DFT results

amorphous As43S57
functional: r²SCAN+rVV10
remark: a learned potential made the glass
high-frequency dielectric constant ε_∞: 6.20
ε_s: 8.85

La0.51Al0.34Zr0.15O1.22N0.23 glass
functional: r²SCAN+rVV10
remark: a learned potential made the glass; this method failed its lab check; its conductivities tend to be low
Allen-Feldman thermal conductivity at 600 K: 0.852 W/mK